Calculated properties

| compound | space group | case | theory | remark | result |
|---|---|---|---|---|---|
| beta-Li3TaO4 | - | uniaxial [001] strain of -1% | GGA-PBEsol | - | energy relative to the unstrained structure 0.576 meV/atom; uniaxial stress σ (positive in tension) -1.704 GPa |
| B2 FeAl | - | +4.5% [001]/[110] shear strain | MACE-MPA-0 (machine-learned potential) | - | energy relative to the unstrained structure 10.50 meV/atom; shear stress σs 6.426 GPa |
| Mg3Pb4S7 | No. 166 | +2.25% [1-100]/[0001] shear strain | r²SCAN | - | energy relative to the unstrained structure 1.688 meV/atom; shear stress σs 1.057 GPa |
| Sr2MgGa2As4 | No. 12 | +4.5% [100]/[010] shear strain | MACE-MPA-0 (machine-learned potential) | - | energy relative to the unstrained structure 3.006 meV/atom; shear stress σs 0.886 GPa |
| Ca2Al3Ga5 | No. 38 | biaxial ε∥ = +2%, (010) plane | r²SCAN | doubtful | energy relative to the unstrained structure 5.885 meV/atom |
| Zr2Ti4GeAs2 | No. 38 | biaxial ε∥ = +2%, (001) plane | GGA-PBEsol | - | energy relative to the unstrained structure 7.708 meV/atom; mean in-plane stress (negative in compression) 4.040 GPa |
| Ni3Ti-type TiPt3 | - | biaxial ε∥ = +2%, (0001) plane | MEAM (force field) | - | energy relative to the unstrained structure 13.52 meV/atom; mean in-plane stress (negative in compression) 6.750 GPa |
| Ni12AlSi3 | P4/mmm | +3% uniaxial strain along [001] | PET-OMat-S (machine-learned potential) | - | energy relative to the unstrained structure 5.836 meV/atom; uniaxial stress σ (positive in tension) 5.882 GPa |
| Sc2GeO5 | No. 15 | uniaxial [010] strain of -1% | GGA-PBEsol | - | energy relative to the unstrained structure 0.702 meV/atom; uniaxial stress σ (positive in tension) -1.783 GPa |
| IrCu4Ag | No. 156 | uniaxial [11-20] strain of +1% | HISS | - | energy relative to the unstrained structure 0.073 meV/atom; uniaxial stress σ (positive in tension) 1.019 GPa |
| PdSBr | No. 12 | biaxial ε∥ = -1.5%, (001) plane | r²SCAN+rVV10 | - | energy relative to the unstrained structure 2.937 meV/atom; mean in-plane stress (negative in compression) -1.350 GPa |
| Zr2Ir3CuSi4 | No. 115 | biaxial ε∥ = +3%, (001) plane | HSE | doubtful | energy relative to the unstrained structure 12.77 meV/atom |